DFT results

According to RPBE//rev-vdW-DF2, the dissociation of adsorbed Ta(CH₃)₃(NH₂)Cl₂ to adsorbed Ta(CH₃)₃Cl₂ and NH₂ on N-terminated ε-TaN(101̄1) (remark: this method puts whole depositions too far uphill; a bond is so stretched that an adsorbate may be little more than its pieces; a pose with a barely broken bond is lower) has a reaction energy at infinite separation of the adsorbed species of -1.79 eV.
At the PBEsol ΔSCF on r2SCAN+rVV10 geometries level, a surface Al atom (bonded to H and 3 O; 0.6 Å above the adsorbate-free surface's top heavy atom) beside the adsorbed product of the step H2 → H* + H* (H2 dissociates at a bond to H) on clean (0001) face of Al₂O₃ in the alpha phase (coverage = 0.73/nm2) (remark: its calibration, in a metal, may not carry over; the product may have lower forms) shows an Al 2p3/2 core-level binding energy (CLBE, from the surface's pre-adsorption vacuum level, aligned to one measured peak) of 78.00 eV.
At the r²SCAN level, HfO₂ in the tetragonal P42/nmc phase with 9.38% gallium and 9.38% vanadium substitution on the cation sublattice (zero pressure, one Hf₂₆Ga₃V₃O₆₄ SQS) (remark: the same calculation in r2SCAN+rVV10 missed its lab check; the tetragonal cell is distorted, and is tetragonal only on average) shows a relative energy with respect to the ferroelectric Pca2_1 phase of -32.3 meV per formula unit.
According to ωB97M-V/SMD//B3LYP-D4, the aqueous cleavage of the Hf-O bond of Hf(OH)F2-OHf(OH)3 (a cluster model of HfO2) by HF (3 further explicit waters, etchant at 1 mol/L, a path on which the metal first binds the new group) (remark: this method missed its lab check; the metal has fewer neighbors than in many solids, so may react far more easily than its film; the metal may hold too few waters; ωB97M-V's barriers on metals are below measured ones; forms with a further bridge, which can be much lower, were left out) has a gas-phase electronic contribution to ΔG‡ at 25 °C of 58.9 kJ/mol, a continuum solvation contribution to the Gibbs energy of activation at 25 °C of 7.8 kJ/mol, a ΔZPE term of the free-energy barrier ΔG‡ at 25 °C of -3.0 kJ/mol, a thermal contribution to the activation enthalpy (excluding zero-point energy) at 25 °C of 0.1 kJ/mol and an entropy term (-TΔS) of the free energy barrier at 25 °C of -0.5 kJ/mol.